Computed values

At the r²SCAN level, As substituting for Si at the coincidence interface of Si-terminated NiSi2(111) with Si-terminated 3C-SiC(111) (one solute atom per 1.13 nm², matched at 9:13 surface cells, rotated by 13.9°, SiC strained by 2.9% and 2.9%) (remark: this method missed its lab check; an idealized interface, with no sites tried inside the SiC; the conductor would break within itself first) shows a Rice-Wang change in work of separation per solute atom, solute on the NiSi$_2$ fracture surface (negative if embrittling) of -0.60 eV and a shift in the work of separation per unit interface area due to segregation, for cleavage leaving the solute on NiSi$_2$ of -0.09 J m-2.
At the r²SCAN+rVV10 level, monolayer CuSbP$_2$S$_6$ in the CuInP$_2$S$_6$ structure (in a form with the mobile ion in the middle plane, moved towards the phosphorus, on the polar form's lattice) (remark: not checked against measurements) shows an E − E$_{polar}$ of 227.29 meV per 10-atom cell.
According to r²SCAN+rVV10, the band of the O-H stretch of weakly hydrogen-bonded OH bonded to Si (the lower in wavenumber of 2 such; 2 modes per cell) at the reacting site before the step O-H* + SiMe3(NC4H8) → O-SiMe2(NC4H8)* + CH4 on α-cristobalite SiO2(101) with 4.9 single silanols per nm² (1.6 nm² cell) (remark: such values missed their lab check in r2SCAN+rVV10; rough for a hydrogen-bonded group) has a ν$_{anh}$ (Morse estimate) of 3499 cm^-1.
According to DLPNO-CCSD(T)/CBS//B3LYP-D4 plus ωB97M-V/SMD solvation, the aqueous oxidation of the Si-Si bond of SiH(OH)-SiH2 in the ring SiH(OH)(SiH2)3 (a cluster model of amorphous silicon) by H2O2 (stepwise oxidative pathway, 1 M etchant, 3 added explicit waters) (remark: this method missed its lab check) has a free energy of the pre-reaction complex with respect to the isolated reactants at 25 °C of 28.6 kJ/mol, a G(adduct intermediate) − G(separated reactants) at 25 °C of 70.4 kJ/mol, a G(TS2) − G(separated reactants) at 25 °C (TS2: Si–O formation, Si–Si and O–O cleavage, 4 H transfers) of 84.2 kJ/mol and a ΔG of the product complex vs. separated reactants (25 °C) of -539.7 kJ/mol.
At the r²SCAN+rVV10 level, near-interface Si dangling bond (back bonds: 2 Si, 1 O) in HfSiO$_4$ on Si(001) (0.6 Å into the Si from interface 2, the lower (001) face of Si against HfSiO4, total charge 0, reaction: Si-H + H2O → Si-OH + H2) (remark: one path at one site in one model; not checked against measurements) shows an initial-state energy relative to the isolated neutral passivated site and gas-phase H$_2$O of -1.00 eV, a TS energy vs. isolated neutral passivated site + H$_2$O(g) of 0.53 eV and a ΔE of the final state (reference: passivated site alone at q = 0 and free H$_2$O) of -0.83 eV.
At the optB86b-vdW on r²SCAN geometries level, dissolved Hf in NiSi2 (Fm-3m) (rich limits set by the pure elements or spontaneous vacancies, ignoring other compounds) (remark: the same calculation in r2SCAN missed its lab check; this route is in doubt) shows an activation energy for Ni-vacancy-mediated diffusion at equilibrium under Ni-rich conditions, referenced to the most stable site of 7.13 eV and an activation energy for Ni-vacancy-mediated diffusion at equilibrium under Si-rich conditions, referenced to the most stable site of 4.67 eV.
At the rev-vdW-DF2 level, the band of the Mo-N stretch of N bonded to two C and Mo (mixed with the skeletal bend at Mo bonded to four N; the higher in wavenumber of 2 such; one mode per cell) at the reacting site after the step N-H* + Mo(NtBu)2(NMe2)2 → N-Mo(NtBu)2(NMe2)* + HNMe2 on β-Si$_3$N$_4$(0001) surface terminated with 6.0 NH$_2$ and 6.0 NH per nm² (cell area 1.5 nm²) (remark: such values missed their lab check in r2SCAN+rVV10; the product may have lower forms) shows a harmonic frequency of 565 cm^-1.
At the RPBE//rev-vdW-DF2 level, the reaction Mo(N(CH3)2)3(NH2)* + H* → Mo(N(CH3)2)2(NH2)* + HN(CH3)2* on Mo/N-terminated β-Mo2N(001) (remark: this method puts whole depositions too far uphill) shows a reaction energy with each species adsorbed separately of -0.70 eV.
At the r²SCAN level, an O atom (bonded to 4 Zn at 1.91 to 2.08 Å) in amorphous gallium zinc oxide with an atomic Ga:Zn ratio of 1:5 (quenched, defect-free, sample ID 7) (remark: such values missed their lab check; a learned potential made the glass) shows a ¹⁷O quadrupolar coupling constant C_Q of -1.64 MHz and an electric field gradient asymmetry parameter of 0.27.
According to HSE06 on r²SCAN geometries, an O atom (bonded to 3 In and 1 Zn at 2.06 to 2.30 Å) in amorphous indium zinc oxide with an atomic In:Zn ratio of 1:1 (quenched, defect-free, sample ID 6) (remark: such values missed their lab check; a learned potential made the glass) has a ¹⁷O quadrupolar coupling constant C_Q of -1.97 MHz.
At the optB88-vdW//rev-vdW-DF2 level, the reaction Ni(tmeda)Cl$_2$* + AlH$_3$* → Ni(tmeda)Cl* + AlH$_3$Cl* on Al-terminated NiAl(100) (tmeda: tetramethylethylenediamine) (remark: the same calculation in rev-vdW-DF2 missed its lab check) shows an activation energy relative to the separately adsorbed reactants of 0.52 eV.
According to HSE06//r²SCAN+rVV10, GaN(10-10), with one OH on each top Ga and one H on each top N, after replacing 4.1 OH per nm² by F (0.99 nm² cell) has a valence band edge of the top half of the slab, referenced to the vacuum level of -8.14 eV and a local LUMO energy in the slab's upper half (vacuum level as zero) of -4.31 eV.